{"formula": "NiSi", "sg": "Pnma", "case": "Mo impurity, chemical potentials bounded by the elemental phases or spontaneous vacancy formation, competing compounds not considered", "xc": "r2SCAN meta-GGA", "remark": "this method missed its lab check", "activation energy for Ni-vacancy-mediated diffusion at equilibrium under Ni-rich conditions, referenced to the most stable site [eV]": 3.97, "activation energy for Ni-vacancy-mediated diffusion at equilibrium under Si-rich conditions, referenced to the most stable site [eV]": 3.02}